At the Hartree-Fock level, AlSiO3 in P-31m shows a G_VRH of 113.7 GPa, an aggregate Young's modulus Y (VRH) of 283.7 GPa, a C11 of 436.3 GPa, a C12 of 109.6 GPa, a C13 of 80.98 GPa and a C33 of 305.0 GPa.
At the PBEsol level, a (110) surface slab of TiAu2Al intermetallic (film thickness ~9 Å) shows a near-Fermi-level density of states (DOS, window half-width ≈ 0.2 eV) of 0.654 states/eV per atom, an electron spin polarization in an energy window around EF of 21.86 % and a maximum site-projected spin moment of 0.845 μB.
At the HSE06 level, the (100) surface of Sc2Co2Zn in Immm (5.9 Å film) shows a calculated VBM–CBM gap of 0.0 eV.
According to SevenNet-l3i5 (machine-learned potential), the titanium vanadium oxide Ti3VO6 in R3 has a compression modulus of 166 GPa.
According to SOGGA, a lithium dopant on a zinc site (Li_Zn) (next to 4 Al and 8 Pt) in Pt4Zn3Al intermetallic in C2/m (substitution level 1/12) (remark: doubtful) has a near-Fermi-level density of states (DOS, window half-width ≈ 0.4 eV) of 0.208 states/eV per atom.
At the r2SCAN+SOC level, the (11-20) surface of Au3Zn intermetallic in P-6m2 (8.7 Å thick film) shows a WF of 4.8 eV.
At the r2SCAN+rVV10 level, the (110) surface of Ti2CrRh intermetallic in P4/mmm (6.4 Å thick film) shows a WF of 4.4 eV.
According to HSE06, a palladium dopant on a cadmium site (Pd_Cd) in cadmium silicon diphosphide chalcopyrite (substitution level 1/10) has a calculated maximum bandgap in the neighbourhood of the Fermi energy of 1.007 eV and a calculated E_gap (HOMO-LUMO) of 1.007 eV. Experimentally, undoped CdSiP2 (chalcopyrite, I-42d) has a band gap of 2.2 eV (298 K).